Simulation summary

LaBC$_5$ (C2, #5) by DFT-r2SCAN -> energy of formation -0.27 eV per atom
K$_5$I$_4$ (C2/m, #12) by r2SCAN+rVV10 -> energy of formation -1.45 eV per atom
Ti2TaTe2 (I4/mmm) by DFT-PBE -> energy of formation -0.53 eV per atom
PbW$_3$O$_9$ (Cmcm, #63) by DFT-r2SCAN -> energy of formation -2.16 eV per atom
Ta4O7Cl5 (Pmmm) by DFT-r2SCAN -> energy of formation -2.48 eV per atom
Pr$_3$TiBi$_5$ (P6$_3$/mcm, #193) by r2SCAN+rVV10 -> energy of formation -0.87 eV per atom
NaEuPO$_4$ (Ama2, #40) by DFT-r2SCAN -> energy of formation -2.79 eV per atom
YMnAl (P-62m) by DFT-r2SCAN -> energy of formation -0.33 eV per atom